compound; symmetry; case; method; result
CrB-type manganese monoboride; -; (001) surface plane, thickness t = 8.8 Å; PBEsol+SOC; "DOS near E_F (about ±0.2 eV) 0.425 states/eV per atom; largest local magnetic moment (spin contribution) 2.816 Bohr magnetons; largest orbital moment magnitude on any atom 0.018 Bohr magnetons"
cubic CrIr3; Pm-3m; (311) surface plane, thickness t = 5.7 Å; r²SCAN; "DOS near E_F (about ±0.2 eV) 1.062 states/eV per atom; spin polarization around the Fermi energy 28.54 %; largest local magnetic moment (spin contribution) 3.299 Bohr magnetons"